Simulation summary

Within ωB97M-V//ωB97X-D3(BJ), gaseous WF5(NEt2) (name: (diethylamido)pentafluorotungsten) (remark: the ion is at best metastable) is found to have a cation relaxation energy (E_relaxed − E_neutral geometry) of -0.92 eV. A surface O atom (bonded to Ga and In, and to Al of the adsorbate; 0.1 Å below the adsorbate-free surface's top heavy atom) beside intact adsorbed AlMe3 on bare a-InGaZnO4 (coverage 0.86 per nm²) was studied in PBEsol ΔSCF on r2SCAN+rVV10 geometries (remark: its lab check passed, but had no case like this; one small patch, and a learned potential made the glass; at best metastable, as a reacted form is lower), where its O 1s XPS binding energy referred to the vacuum level of the surface before adsorption and calibrated to a single measured peak equals 536.61 eV and its O 1s BE shift from the substrate signal equals 0.52 eV. The band of the bend of OH bonded to two Hf (the highest in wavenumber of 3 such; 3 modes per cell) at the reacting site before the step O-H* + HfCl4 → O-HfCl3* + HCl on hydroxylated m-HfO2(001) surface at a bridging OH coverage of 7.6 nm⁻² (1.1 nm² cell) was studied in GGA-PBEsol (remark: such values missed their lab check in r2SCAN+rVV10), where its harmonic band position averaged over modes with intensities as weights equals 1127 cm-1. Within r²SCAN, the substitutional-interstitial Ta-O pair (Ta on the Cu site) in cubic copper (Cu) in Fm-3m (108-site supercell) is found to have a Ta–O distance in the lowest-energy configuration found of 1.91 Å. cubic cobalt (Co) in Fm-3m was studied in r2SCAN on rescaled PBEsol geometries (remark: not checked against measurements), where its bulk ballistic G/A along [1-10] (T = 300 K) equals 1.30 ×10¹⁵ S/m². Within scalar-relativistic r2SCAN, an isolated pair of neutral Ti and Ir atoms (lowest electronic state found, spin-unrestricted) is found to have a ⟨S²⟩(R = 0.3 Å) of 8.76, a ⟨S²⟩(R = 0.35 Å) of 0.75, a ⟨S²⟩(R = 0.4 Å) of 0.76, a ⟨S²⟩(R = 0.45 Å) of 3.76, a ⟨S²⟩(R = 0.5 Å) of 3.76 and a ⟨S²⟩(R = 0.6 Å) of 3.76. An O atom (bonded to 4 In; 2.71 Å from the defect) at an O vacancy (charge +2; the missing O was bonded to 3 In and 1 Ga; nearest metals In at 2.2 Å, In at 2.3 Å, In at 2.4 Å, Ga at 2.4 Å and In at 3.1 Å) in amorphous phase of In-Ga-Zn-O with 4:1:1 cation stoichiometry was studied in HSE06 on r2SCAN geometries (remark: such values missed their lab check; a learned potential made the glass), where its nuclear quadrupole coupling constant C_Q of ¹⁷O equals 3.63 MHz. an isolated pair of neutral Se and Pt atoms (lowest electronic state found, spin-unrestricted) was studied in scalar-relativistic r2SCAN, where its number of excess majority-spin electrons at a distance of 0.9 Å equals 0.00, its number of excess majority-spin electrons at a distance of 1 Å equals 2, its number of excess majority-spin electrons at a distance of 1.1 Å equals 2, its number of excess majority-spin electrons at a distance of 1.2 Å equals 2, its number of excess majority-spin electrons at a distance of 1.3 Å equals 2 and its number of excess majority-spin electrons at a distance of 1.4 Å equals 2. Within r²SCAN, tantalum-site cadmium in θ-tantalum nitride in P-6m2 (remark: not checked against measurements) is found to have an Ω_rel of 3.8 Å^3, a strain derivative of the formation energy under tensile biaxial strain in the (001) plane of -207 meV/% and a ∂E_form/∂ε for [100] uniaxial loading with free lateral relaxation, tensile strain positive of -73 meV/%. polar orthorhombic (Pca21) ZrO2 with Ca on 3.12% of the cation sites and compensating vacancies on 1.56% of the O sites (stress-free, one quasi-random Zr31CaO63 cell) was studied in GGA-PBEsol (remark: not checked against measurements), where its Hill bulk modulus, BH equals 203 GPa and its arithmetic mean of the Voigt and Reuss shear moduli equals 96 GPa. Within transition-state theory with Eckart tunneling on ωB97M-V//ωB97X-D3(BJ), the ligand-exchange pathway from TiF4 + Si2H6 to TiHF3 + SiH3SiH2F in the gas phase (remark: not checked against measurements) is found to have a log₁₀ of the rate coefficient in cm³ molecule⁻¹ s⁻¹ at 100 °C in the high-pressure limit of -29.0, a log₁₀ of the rate coefficient in cm³ molecule⁻¹ s⁻¹ at 200 °C in the high-pressure limit of -25.8, a log₁₀ of the rate coefficient in cm³ molecule⁻¹ s⁻¹ at 300 °C in the high-pressure limit of -23.6 and a log₁₀ of the rate coefficient in cm³ molecule⁻¹ s⁻¹ at 400 °C in the high-pressure limit of -22.1. Within PBEsol + defect scattering theory, a missing aluminum atom in tetragonal tantalum trialuminide (Al3Ta) in I4/mmm (the 2b Al site, D022 structure) (remark: not checked against measurements; only the initial slope, as a whole at.% may add far less; spin-orbit coupling would change it) is found to have an isotropic average of the dilute-limit defect resistivity per at.% of 73.5 μΩ cm per at.%.